MoNiCu in P-6m2, neutral Mo-on-Cu antisite, 36-atom cell, from the pure elements; GGA-PBEsol (remark: doubtful); formation energy: 1.42 eV
Ag2Al(100) slab in #15, film 14.2 angstroms in thickness; DFT-LDA (remark: doubtful: it includes the strain energy of another functional's geometry); surface energy: 1.33 J/m2
Hf3ZrNi4Ga2Sb2 in #5; GGA-PBEsol (remark: doubtful); mean electron effective mass: 0.53 m_e
SnSi2 in #6, neutral vacant Sn site (site 1 of 4), supercell of 24 atoms; r²SCAN; largest shift of a host atom: 2.909 Å